intragranular diffusion of Si in bulk Rh by r2SCAN (remark: this method missed its lab check) -> Q = E_f + E_m (E_f = 0 if no defect must form) 2.85 eV
Ta diffusion along the coincidence interface of Ru(0001) with Si-terminated 3C-SiC(111), matched at 4:3 surface cells, rotated by 30°, SiC strained by 1.4% and 1.4% by PBEsol (remark: the same calculation in r2SCAN missed its lab check; an idealized interface) -> activation energy for diffusion along [2-1-10] (including any defect formation energy) 4.88 eV, activation energy for diffusion along [01-10] (including any defect formation energy) 4.88 eV, activation energy difference relative to bulk diffusion, along the easiest direction -0.48 eV, lowest grain-boundary diffusion activation energy relative to bulk, including the segregation energy -1.43 eV
antimony diffusion along the coincidence-site-lattice interface between rhodium (111) and titanium-terminated TiN(111), matched at 16:13 surface cells, rotated by 13.9°, TiN strained by -0.4% and -0.4% by PBEsol (remark: the same calculation in r2SCAN missed its lab check; an idealized interface) -> activation energy for diffusion along [-101] (including any defect formation energy) 3.34 eV, activation energy for diffusion along [1-21] (including any defect formation energy) 3.34 eV, activation energy difference relative to bulk diffusion, along the easiest direction -0.36 eV, lowest grain-boundary diffusion activation energy relative to bulk, including the segregation energy -0.60 eV
P diffusion along the (11-22)[1-100] symmetric tilt grain boundary in hcp Ru by RPBE (remark: the same calculation in r2SCAN missed its lab check) -> activation energy for diffusion along [1-100] (including any defect formation energy) 3.03 eV, activation energy for diffusion along [11-2-3] (including any defect formation energy) 2.50 eV, activation energy difference relative to bulk diffusion, along the easiest direction -0.85 eV, lowest grain-boundary diffusion activation energy relative to bulk, including the segregation energy -1.46 eV
sulfur diffusion along the coincidence-site-lattice interface between iridium (111) and titanium-terminated TiN(111), matched at 16:13 surface cells, rotated by 13.9°, TiN strained by 0.8% and 0.8% by PBEsol (remark: the same calculation in r2SCAN missed its lab check; an idealized interface) -> activation energy for diffusion along [-101] (including any defect formation energy) 3.20 eV, activation energy for diffusion along [1-21] (including any defect formation energy) 3.20 eV, activation energy difference relative to bulk diffusion, along the easiest direction 0.19 eV, lowest grain-boundary diffusion activation energy relative to bulk, including the segregation energy -0.89 eV
Zr diffusion along the coincidence interface of Cu(111) with C-terminated 3C-SiC(-1-1-1), matched at 13:9 surface cells, rotated by 13.9°, SiC strained by -1.4% and -1.4% by RPBE (remark: the same calculation in r2SCAN missed its lab check; an idealized interface) -> activation energy for diffusion along [-101] (including any defect formation energy) 1.51 eV, activation energy for diffusion along [1-21] (including any defect formation energy) 1.51 eV, activation energy difference relative to bulk diffusion, along the easiest direction 0.13 eV, lowest grain-boundary diffusion activation energy relative to bulk, including the segregation energy -1.82 eV
Cl diffusion along the Σ13 (510)[001] symmetric tilt grain boundary in fcc Cu by PBEsol (remark: the same calculation in r2SCAN missed its lab check) -> activation energy for diffusion along [001] (including any defect formation energy) 0.89 eV, activation energy for diffusion along [1-50] (including any defect formation energy) 2.20 eV, activation energy difference relative to bulk diffusion, along the easiest direction -0.70 eV, lowest grain-boundary diffusion activation energy relative to bulk, including the segregation energy -2.15 eV
B diffusion along the coincidence-site-lattice interface between Rh(111) and Ta-terminated WC-structured TaN(0001), matched at 16:13 surface cells, rotated by 13.9°, TaN strained by 1.5% and 1.5% by PBEsol (remark: the same calculation in r2SCAN missed its lab check; an idealized interface) -> activation energy for diffusion along [-101] (including any defect formation energy) 1.98 eV, activation energy for diffusion along [1-21] (including any defect formation energy) 1.98 eV, activation energy difference relative to bulk diffusion, along the easiest direction -0.33 eV, lowest grain-boundary diffusion activation energy relative to bulk, including the segregation energy -0.62 eV
Cl diffusion along the Σ13 (510)[001] symmetric tilt grain boundary in bcc Mo by RPBE (remark: the same calculation in r2SCAN missed its lab check) -> activation energy for diffusion along [001] (including any defect formation energy) 1.26 eV
H diffusion along the coincidence interface of Mo(110) with N-terminated wurtzite AlN(000-1), matched at 6:5 surface cells, rotated by 19.5°, AlN strained by 1.4% and -0.6% by PBEsol (remark: the same calculation in r2SCAN missed its lab check; an idealized interface) -> activation energy for diffusion along [-111] (including any defect formation energy) 0.70 eV, activation energy for diffusion along [1-12] (including any defect formation energy) 0.70 eV, activation energy difference relative to bulk diffusion, along the easiest direction 0.54 eV, lowest grain-boundary diffusion activation energy relative to bulk, including the segregation energy 0.00 eV
N diffusion along the coincidence interface of Cu(111) with bcc Ta(110), matched at 14:10 surface cells, rotated by 10.2°, Ta strained by 3.1% and -2.7% by RPBE (remark: the same calculation in r2SCAN missed its lab check; an idealized interface; the defect probably lies lower away from the interface) -> activation energy for diffusion along [-101] (including any defect formation energy) 1.37 eV, activation energy for diffusion along [1-21] (including any defect formation energy) 1.37 eV, activation energy difference relative to bulk diffusion, along the easiest direction 0.51 eV, lowest grain-boundary diffusion activation energy relative to bulk, including the segregation energy -3.82 eV
C diffusion along the coincidence interface of Mo(110) with bcc Ta(110), matched at 9:8 surface cells, rotated by 19.5°, Ta strained by 1.1% and 1.1% by PBEsol (remark: the same calculation in r2SCAN missed its lab check; an idealized interface; metastable, as the host can rebuild around the defect; the defect probably lies lower away from the interface; an atom of the conductor has entered the other material) -> activation energy for diffusion along [-111] (including any defect formation energy) 1.30 eV, activation energy for diffusion along [1-12] (including any defect formation energy) 1.30 eV, activation energy difference relative to bulk diffusion, along the easiest direction -0.04 eV, lowest grain-boundary diffusion activation energy relative to bulk, including the segregation energy -1.17 eV
Nb self-diffusion along the Σ5 (210)[001] symmetric tilt grain boundary in bcc Nb by PBEsol (remark: the same calculation in r2SCAN missed its lab check) -> activation energy for diffusion along [001] (including any defect formation energy) 0.80 eV
gold diffusion along the coincidence-site-lattice interface between copper (111) and titanium-terminated TiN(111), matched at 4:3 surface cells, rotated by 30°, TiN strained by -2.4% and -2.4% by PBEsol (remark: the same calculation in r2SCAN missed its lab check; an idealized interface) -> activation energy for diffusion along [-101] (including any defect formation energy) 1.56 eV, activation energy for diffusion along [1-21] (including any defect formation energy) 1.56 eV
B migration along the Σ9 (114)[1-10] symmetric tilt GB of bcc W by RPBE (remark: the same calculation in r2SCAN missed its lab check) -> activation energy for diffusion along [1-10] (including any defect formation energy) 2.04 eV, activation energy for diffusion along [22-1] (including any defect formation energy) 4.10 eV, activation energy difference relative to bulk diffusion, along the easiest direction 0.48 eV, lowest grain-boundary diffusion activation energy relative to bulk, including the segregation energy -3.40 eV
B diffusion along the coincidence interface of Mo(110) with Ti-terminated TiN(111), matched at 14:13 surface cells, rotated by 0.8°, TiN strained by 0.2% and -2.7% by PBEsol (remark: the same calculation in r2SCAN missed its lab check; an idealized interface) -> activation energy for diffusion along [-111] (including any defect formation energy) 2.22 eV, activation energy for diffusion along [1-12] (including any defect formation energy) 2.22 eV, activation energy difference relative to bulk diffusion, along the easiest direction 0.98 eV, lowest grain-boundary diffusion activation energy relative to bulk, including the segregation energy -0.89 eV
copper interfacial diffusion at the coincidence-lattice interface of Rh(111) against Si3N4(0001) in its β phase, matched at 25:3 surface cells, rotated by 30°, Si3N4 strained by 2% and 2% by r2SCAN (remark: this method missed its lab check; an idealized interface) -> activation energy for diffusion along [-101] (including any defect formation energy) 2.80 eV, activation energy for diffusion along [1-21] (including any defect formation energy) 2.80 eV, activation energy difference relative to bulk diffusion, along the easiest direction -0.64 eV, lowest grain-boundary diffusion activation energy relative to bulk, including the segregation energy -1.16 eV
Ag interface diffusion at the Cu(111) ∥ Ti(0001) CSL interface, matched at 4:3 surface cells, rotated by 30°, Ti strained by -0.6% and -0.6% by r2SCAN (remark: this method missed its lab check; an idealized interface) -> activation energy for diffusion along [-101] (including any defect formation energy) 1.39 eV, activation energy for diffusion along [1-21] (including any defect formation energy) 1.39 eV
Si diffusion along the coincident-site W(110)/TiN(111) heterointerface (N-terminated TiN), matched at 14:13 surface cells, rotated by 0.8°, TiN strained by 0.8% and -2.2% by r2SCAN (remark: this method missed its lab check; an idealized interface) -> activation energy for diffusion along [-111] (including any defect formation energy) 3.13 eV, activation energy for diffusion along [1-12] (including any defect formation energy) 3.13 eV, activation energy difference relative to bulk diffusion, along the easiest direction -2.12 eV, lowest grain-boundary diffusion activation energy relative to bulk, including the segregation energy -2.56 eV
O diffusion along the coincidence interface of Ru(0001) with N-terminated WC-type TaN(0001), matched at 16:13 surface cells, rotated by 13.9°, TaN strained by 2.2% and 2.2% by PBEsol (remark: the same calculation in r2SCAN missed its lab check; an idealized interface) -> activation energy for diffusion along [2-1-10] (including any defect formation energy) 2.66 eV, activation energy for diffusion along [01-10] (including any defect formation energy) 2.66 eV, activation energy difference relative to bulk diffusion, along the easiest direction 1.63 eV, lowest grain-boundary diffusion activation energy relative to bulk, including the segregation energy -0.45 eV
Cu diffusion along the Σ5 (310)[001] symmetric tilt grain boundary in fcc Al by r2SCAN (remark: this method missed its lab check) -> activation energy for diffusion along [001] (including any defect formation energy) 0.73 eV, activation energy for diffusion along [1-30] (including any defect formation energy) 1.39 eV, activation energy difference relative to bulk diffusion, along the easiest direction -0.66 eV, lowest grain-boundary diffusion activation energy relative to bulk, including the segregation energy -1.10 eV
W diffusion along the coincidence interface of Ru(0001) with Al-terminated α-Al2O3(0001), matched at 3:1 surface cells, rotated by 30°, Al2O3 strained by -1.6% and -1.6% by r2SCAN (remark: this method missed its lab check; an idealized interface; not relaxed in its magnetic state; the cell's two interfaces act on each other across the thin layer) -> activation energy for diffusion along [2-1-10] (including any defect formation energy) 3.30 eV, activation energy for diffusion along [01-10] (including any defect formation energy) 3.30 eV
Cl diffusion along the coincidence interface of Cu(111) with two sheets of 2H-MoS2, matched at 19:12 surface cells, rotated by 6.6°, MoS2 strained by -0.2% and -0.2% by r2SCAN+rVV10 (remark: the same calculation in r2SCAN missed its lab check; an idealized interface) -> activation energy for diffusion along [-101] (including any defect formation energy) 1.14 eV, activation energy for diffusion along [1-21] (including any defect formation energy) 1.14 eV, activation energy difference relative to bulk diffusion, along the easiest direction -0.42 eV, lowest grain-boundary diffusion activation energy relative to bulk, including the segregation energy -1.97 eV
interfacial diffusion of Mo at the Rh(111)/α-quartz SiO2(0001) coincidence interface with O termination, matched at 13:4 surface cells, rotated by 13.9°, SiO2 strained by -1.5% and -1.5% by r2SCAN (remark: this method missed its lab check; an idealized interface; metastable, as the host can rebuild around the defect; not relaxed in its magnetic state) -> activation energy for diffusion along [-101] (including any defect formation energy) 2.77 eV, activation energy for diffusion along [1-21] (including any defect formation energy) 2.77 eV, activation energy difference relative to bulk diffusion, along the easiest direction -1.16 eV, lowest grain-boundary diffusion activation energy relative to bulk, including the segregation energy -2.24 eV
Sn diffusion along the coincident-site Ru(0001)/TiN(111) heterointerface (Ti-terminated TiN), matched at 16:13 surface cells, rotated by 13.9°, TiN strained by 0.3% and 0.3% by PBEsol (remark: the same calculation in r2SCAN missed its lab check; an idealized interface) -> activation energy for diffusion along [2-1-10] (including any defect formation energy) 4.00 eV, activation energy for diffusion along [01-10] (including any defect formation energy) 4.00 eV, activation energy difference relative to bulk diffusion, along the easiest direction -1.06 eV, lowest grain-boundary diffusion activation energy relative to bulk, including the segregation energy -1.92 eV
S diffusion along the coincidence interface of Ir(111) with Al-terminated α-Al2O3(0001), matched at 3:1 surface cells, rotated by 30°, Al2O3 strained by -1.1% and -1.1% by RPBE (remark: the same calculation in r2SCAN missed its lab check; an idealized interface; the cell's two interfaces act on each other across the thin layer) -> activation energy for diffusion along [-101] (including any defect formation energy) 1.99 eV, activation energy for diffusion along [1-21] (including any defect formation energy) 1.99 eV, activation energy difference relative to bulk diffusion, along the easiest direction -0.63 eV, lowest grain-boundary diffusion activation energy relative to bulk, including the segregation energy -2.03 eV
Cl interface diffusion at the Mo(110) ∥ Ru(0001) CSL interface, matched at 15:16 surface cells, rotated by 24.7°, Ru strained by 3% and 0.9% by r2SCAN (remark: this method missed its lab check; an idealized interface) -> activation energy for diffusion along [-111] (including any defect formation energy) 2.95 eV, activation energy for diffusion along [1-12] (including any defect formation energy) 2.95 eV, activation energy difference relative to bulk diffusion, along the easiest direction -0.12 eV, lowest grain-boundary diffusion activation energy relative to bulk, including the segregation energy -1.50 eV
S diffusion along the coincidence-site-lattice interface between Ir(111) and N-terminated WC-structured TaN(0001), matched at 16:13 surface cells, rotated by 13.9°, TaN strained by 2.7% and 2.7% by PBEsol (remark: the same calculation in r2SCAN missed its lab check; an idealized interface) -> activation energy for diffusion along [-101] (including any defect formation energy) 1.90 eV, activation energy for diffusion along [1-21] (including any defect formation energy) 1.90 eV, activation energy difference relative to bulk diffusion, along the easiest direction -1.12 eV, lowest grain-boundary diffusion activation energy relative to bulk, including the segregation energy -3.60 eV
W diffusion along the Σ7(321)[-111] STGB in fcc Ir by PBEsol (remark: the same calculation in r2SCAN missed its lab check) -> activation energy for diffusion along [-111] (including any defect formation energy) 3.08 eV, activation energy for diffusion along [1-45] (including any defect formation energy) 3.08 eV, activation energy difference relative to bulk diffusion, along the easiest direction -2.08 eV, lowest grain-boundary diffusion activation energy relative to bulk, including the segregation energy -2.09 eV
Ti diffusion along the coincidence interface of Mo(110) with Ta-terminated WC-type TaN(0001), matched at 15:14 surface cells, rotated by 0.4°, TaN strained by 1.4% and -0.7% by RPBE (remark: the same calculation in r2SCAN missed its lab check; an idealized interface) -> activation energy for diffusion along [-111] (including any defect formation energy) 4.43 eV, activation energy for diffusion along [1-12] (including any defect formation energy) 4.07 eV, activation energy difference relative to bulk diffusion, along the easiest direction -0.02 eV, lowest grain-boundary diffusion activation energy relative to bulk, including the segregation energy 0.08 eV
diffusion of Mo in the plane of the coincidence interface of Rh(111) with Si-terminated 3C-SiC(111), matched at 4:3 surface cells, rotated by 30°, SiC strained by 0.7% and 0.7% by RPBE (remark: the same calculation in r2SCAN missed its lab check; an idealized interface) -> activation energy for diffusion along [-101] (including any defect formation energy) 3.28 eV, activation energy for diffusion along [1-21] (including any defect formation energy) 3.28 eV, activation energy difference relative to bulk diffusion, along the easiest direction -0.41 eV, lowest grain-boundary diffusion activation energy relative to bulk, including the segregation energy -0.48 eV
B interface diffusion at the Rh(111) ∥ Ti(0001) CSL interface, matched at 16:13 surface cells, rotated by 13.9°, Ti strained by 1.6% and 1.6% by r2SCAN (remark: this method missed its lab check; an idealized interface; metastable, as the host can rebuild around the defect) -> activation energy for diffusion along [-101] (including any defect formation energy) 1.56 eV, activation energy for diffusion along [1-21] (including any defect formation energy) 1.56 eV, activation energy difference relative to bulk diffusion, along the easiest direction -0.61 eV, lowest grain-boundary diffusion activation energy relative to bulk, including the segregation energy -0.85 eV